Bi<sub>4</sub>Si<sub>3</sub>O<sub>12</sub> (space group I-43d, No. 220), nickel atom occupying a bismuth lattice site, 1-in-8 replacement by r2SCAN -> largest atomic spin magnetic moment 1.795 Bohr magnetons